{"formula": "Al3NiAu2Ti2Hf", "sg": "Amm2", "xc": "r2SCAN-L", "electronic DOS in a window of about ±0.2 eV centered on the Fermi energy [states/eV per atom]": 0.501}
{"formula": "GaNi3Si2", "sg": "P6/mmm", "xc": "DFT (PBEsol)", "electronic DOS in a window of about ±0.2 eV centered on the Fermi energy [states/eV per atom]": 0.345, "isotropic shear modulus μ (Hill approximation) [GPa]": 87.56, "polycrystalline Young's modulus (Hill) [GPa]": 225.1, "c11 [GPa]": 294.2, "c12 [GPa]": 127.7, "c13 [GPa]": 94.06}